Computed values

Rb2MgMnF6 in P4/mmm, neutral Rb_{i}, supercell size: 30 atoms, reference: pure elements by r²SCAN (remark: not the ground state) => defect formation energy 6.07 eV